1. reaction Ru(PhEt)(chd)* → Ru(PhEt)* + chd* on Ru(0001), PhEt: ethylbenzene, chd: 1,3-cyclohexadiene: optB88-vdW//rev-vdW-DF2 (remark: the same calculation in rev-vdW-DF2 missed its lab check; the path may rise further; only an estimate, as no saddle converged) energy barrier for the surface reaction from the adsorbed initial state 1.65 eV, transition-state energy relative to the gas-phase reactant -0.19 eV
2. CH$_3$CH$_2$OH* → CH$_3$CH$_2$O* + H* on Mo(110) precovered with 5.3 Br/nm², lateral cell area: 1.12 nm²: RPBE//rev-vdW-DF2 (remark: the layer rearranges into a higher form than its reference, and a lower one may exist) energy barrier for the surface reaction from the adsorbed initial state 0.76 eV, reverse activation energy relative to the separately adsorbed products 1.49 eV, transition-state energy relative to that on the clean surface, both referenced to the gas phase 0.64 eV
3. splitting of Rh(CH$_2$CHCH$_2$)(CO)* into co-products Rh(CH$_2$CHCH$_2$)* and CO* on the (111) face of rhodium: rev-vdW-DF2 (remark: this method missed its lab check; an earlier saddle may be higher) energy barrier for the surface reaction from the adsorbed initial state 0.19 eV